When the monoclinic As2 Ga1 Na1 Sr4 Te3 (001) surface (P2<sub>1</sub>/c) is calculated with r2SCAN+rVV10, the surface energy γ is 0.48 J/m2.

We ran r2SCAN on the orthorhombic Ba1 S4 Tb2 (101) surface (Pnma) and found that its surface energy γ is 0.74 J/m2.

When the monoclinic Ag23 O32 Rh1 Sb7 Sn1 (100) surface (C2) is calculated with r2SCAN, the surface energy γ is 0.76 J/m2.

When the hexagonal Ge2 Mg4 Te3 (11-20) surface (P6<sub>3</sub>/mmc) is calculated with r2SCAN+rVV10, the surface energy γ is 0.59 J/m2.

When the orthorhombic Ca1 Ga2 Ni1 (130) surface (Cmcm) (no spin) is calculated with r2SCAN, the surface energy γ is 1.05 J/m2.

We ran r2SCAN on the monoclinic F4 Ge1 H12 S12 Zn7 (111) surface (C2) (remark: may be polar) and found that its surface energy γ is 0.25 J/m2.

When the (312) surface of Li2HgIn2S5 (Cm) is calculated with r2SCAN, the surface energy γ is 0.50 J/m2.

We ran r2SCAN+U+rVV10 on the (101) face of orthorhombic TiO(NO<sub>3</sub>)<sub>2</sub> (titanium oxynitrate) (I2<sub>1</sub>2<sub>1</sub>2<sub>1</sub>) (remark: may be polar) and found that its surface energy γ is 0.51 J/m2.